Q: What does PBEsol+DMFT give for VZr4HfN6 in P3m1, trigonal (remark: not the ground state)?
A: The largest paramagnetic-state d-shell local moment at long times is 1.941 Bohr magnetons and the largest instantaneous d-electron local moment is 2.432 Bohr magnetons.

Task: estimate the PBEsol+DMFT result for AgNiTe in P4/nmm, tetragonal (keeping the NiCuTe lattice).
Answer: largest paramagnetic-state d-shell local moment at long times 0.060 Bohr magnetons, largest instantaneous d-electron local moment 0.910 Bohr magnetons and m*/m_band 1.220

Task: estimate the PBEsol+DMFT result for NbZnF6 in P312, trigonal (under an applied pressure of 5 GPa).
Answer: largest paramagnetic-state d-shell local moment at long times 0.930 Bohr magnetons and largest instantaneous d-electron local moment 1.330 Bohr magnetons

Task: estimate the PBEsol+DMFT result for Fe2Pr in Fd-3m, cubic.
Answer: largest paramagnetic-state d-shell local moment at long times 1.127 Bohr magnetons, largest instantaneous d-electron local moment 2.052 Bohr magnetons and m*/m_band 2.483

Q: What does PBEsol+DMFT give for Pb2Mn3Sc in P-3m1, trigonal (remark: not the ground state)?
A: The largest paramagnetic-state d-shell local moment at long times is 3.113 Bohr magnetons and the largest instantaneous d-electron local moment is 3.381 Bohr magnetons.

Q: What does PBEsol+DMFT give for Ni4CaO8 in R-3m, rhombohedral (uniaxial ε_[0001] = -1.5%, ε_⊥ = 0)?
A: The largest paramagnetic-state d-shell local moment at long times is 1.766 Bohr magnetons and the largest instantaneous d-electron local moment is 1.835 Bohr magnetons.

Q: What does PBEsol+DMFT give for Sn2Fe in P4/mmm, tetragonal?
A: The largest paramagnetic-state d-shell local moment at long times is 1.335 Bohr magnetons, the largest instantaneous d-electron local moment is 2.083 Bohr magnetons and the m*/m_band is 3.398.

Task: estimate the PBEsol+DMFT result for NbTaCN in P6_3mc, hexagonal.
Answer: largest paramagnetic-state d-shell local moment at long times 0.069 Bohr magnetons, largest instantaneous d-electron local moment 1.643 Bohr magnetons and m*/m_band 1.046